C8H12ClNO6 [P-1, #2] / r2SCAN+rVV10 / nitrogen 2p occupation number per atom: 3.9 / DOS-weighted average of E − E_VBM over occupied N 2p states: -8.38 eV / chlorine 3p occupation number per atom: 1.4 / DOS-weighted average of E − E_VBM over occupied Cl 3p states: -8.97 eV
Ti6Ir5Cu [Immm, #71] / r²SCAN / average interband ε₂ between 800 and 2500 nm: 31
Sc2SeS [R-3m] / HSE06 / calculated bandgap: 0.00 eV
Ir2CuGa2 [P4/mbm, #127] / r²SCAN / resistivity–mean free path product along the worst axis: 17.0 ×10⁻¹⁶ Ω m²
Ag2Zn2Ga7 [C2/c, #15] / r²SCAN / mean atoms-in-molecules (AIM) charge on Ag: -0.24 e / mean atoms-in-molecules (AIM) charge on Zn: 0.08 e / mean atoms-in-molecules (AIM) charge on Ga: 0.04 e
Sr3In3Al [C2/m] / r²SCAN / elastic modulus c46: 2.3 GPa
perovskite NaNiF3 / r2SCAN+U shifted to the HSE06 gap / static refractive index n(0): 1.48 / ε_inf: 2.19 / n(589 nm): 1.49 / optical anisotropy Δn in the long-wavelength limit: 0.001 / Δn at 589 nm: 0.001 / Abbe number Vd: 67 [experiment: refractive index 1.462 (at 589 nm)]
TlGdMo2O8 [P-3m1, #164] / r²SCAN / mean atomic spin moment of gadolinium including its induced spin density: 7 Bohr magnetons
Ba6SrCa2 [Fmmm, #69] / r²SCAN / main component Vzz of the EFG tensor at Sr: -0.44 ×10²¹ V/m² / EFG asymmetry parameter η at the Sr site: 0.24 / size of the Sr NMR quadrupolar coupling CQ: 3.26 MHz / highest Sr NQR frequency: 0.541 MHz / main component Vzz of the EFG tensor at Ca: -0.10 ×10²¹ V/m² / EFG asymmetry parameter η at the Ca site: 0.76
La4Ti5Si4O22 [C2/m, #12] / r2SCAN+U / elastic modulus c11: 234 GPa / elastic modulus c12: 112 GPa / elastic modulus c13: 116 GPa / elastic modulus c22: 242 GPa / elastic modulus c23: 91.9 GPa / elastic modulus c33: 290 GPa
BaPaAs2 [R-3m] / r2SCAN+rVV10 / minimum protactinium–arsenic bond distance d_min: 2.93 Å / minimum barium–arsenic bond distance d_min: 3.31 Å
Y3In5 [Cmcm, #63] / r²SCAN / absorptive part of the interband relative permittivity at 3 eV: 14 / absorptive part of the interband relative permittivity at 5 eV: 8.2
La6CoBi2 [Amm2, #38] / r2SCAN+rVV10 / size of the Bi NMR quadrupolar coupling CQ: 56.3 MHz / highest Bi NQR frequency: 8.81 MHz
KSc(C2O4)2·2H2O [P6222, #180] / r2SCAN+rVV10 / CBM effective mass: 5.30 m0
Au5SnSi [P4/mmm] / r²SCAN / 400–700 nm absorption cross section per volume of a sphere in water in the small-particle limit: 16 μm²/μm³ / 700–1350 nm absorption cross section per volume of a sphere in water in the small-particle limit: 3.8 μm²/μm³
ordered NaMg0.5Zn0.5Sb [Ibam, #72] / r2SCAN+rVV10 / mean atoms-in-molecules (AIM) basin volume for Na: 10.7 Å3 / mean atoms-in-molecules (AIM) basin volume for Mg: 7.1 Å3 / mean atoms-in-molecules (AIM) basin volume for Zn: 18.2 Å3 / mean atoms-in-molecules (AIM) basin volume for Sb: 52.8 Å3
Sr5Mg18Si13 [P-62m, #189] / r²SCAN / volume per atom: 21.8 Å³ per atom
Ba4TiIrO8 [Cmmm, #65] / r²SCAN / volume per atom: 15.4 Å³ per atom
Li2Sb(CO3)(PO4) [P21/m] / r²SCAN / effective mass of holes in the b direction: 0.66 m0 / effective hole mass parallel to a: 1.4 m0
V4O5F7 [P1, #1] / HSE06 / largest magnitude of the magnetisation integrated over one V-centred atomic sphere: 0.78 Bohr magnetons / largest magnitude of the magnetisation integrated over one O-centred atomic sphere: 0.13 Bohr magnetons
C7H6N4S [P-1, #2] / r2SCAN+rVV10 / carbon 2p occupation number per atom: 2.7 / DOS-weighted average of E − E_VBM over occupied C 2p states: -5.28 eV / hydrogen 1s occupation number per atom: 0.6 / DOS-weighted average of E − E_VBM over occupied H 1s states: -4.98 eV / nitrogen 2p occupation number per atom: 3.3 / DOS-weighted average of E − E_VBM over occupied N 2p states: -4.08 eV
Sr6N3HI2 [P-3m1] / r2SCAN+rVV10 / energy above the convex hull: 9 meV/atom / cohesive energy: 3.77 eV per atom / crystal density: 4.71 g/cm^3 / formation enthalpy with spin-orbit coupling: -1.156 eV per atom
YMg14Cu [Amm2] / r²SCAN / DOS(EF): 0.42 per eV per atom
Ac3Nb2N5S2 [I4/mmm, #139] / HSE06 / calculated bandgap: 0.68 eV
YRuSi [Pnma, #62] / r²SCAN / elastic modulus c44: 71.3 GPa / elastic modulus c55: 43.0 GPa / elastic modulus c66: 84.9 GPa
PdIrTe4 [P2/m, #10] / r2SCAN+rVV10 / elastic modulus c44: 32.6 GPa / elastic modulus c55: 29.2 GPa / elastic modulus c66: 25.9 GPa / elastic modulus c15: 5.8 GPa / elastic modulus c25: -7.9 GPa / elastic modulus c35: 24.1 GPa
ordered Hf0.5Ti0.5PdSn [Pm, #6] / r²SCAN / bulk elastic modulus: 133 GPa
Th2RuSe [R-3m] / r2SCAN+rVV10 / minimum thorium–ruthenium bond distance d_min: 2.82 Å / minimum thorium–selenium bond distance d_min: 3.16 Å
UIr3B2 [P6/mmm, #191] / r²SCAN / reflectivity at 450 nm: 55 % / reflectivity at 550 nm: 57 % / reflectivity at 633 nm: 59 % / reflectivity at 650 nm: 59 %
C7H3Br2N [C2/m, #12] / r2SCAN+rVV10 shifted to the HSE06 gap / RI at 589 nm (29° from the c axis): 1.57 / n (E ∥ b, λ = 589 nm): 2.10 / n(589 nm) at 17° from the a axis: 2.10
Mg3Ni2Ge [Fd-3m, #227] / r²SCAN / main component Vzz of the EFG tensor at Mg: -1.37 ×10²¹ V/m² / EFG asymmetry parameter η at the Mg site: 0.16 / size of the Mg NMR quadrupolar coupling CQ: 6.58 MHz / highest Mg NQR frequency: 1.96 MHz / main component Vzz of the EFG tensor at Ni: -3.02 ×10²¹ V/m² / EFG asymmetry parameter η at the Ni site: 0.00
LaPt3Ga4 [P4/mmm, #123] / r²SCAN / wavelength of the dip in R(λ): 440 nm / dip reflectivity R_dip: 40 %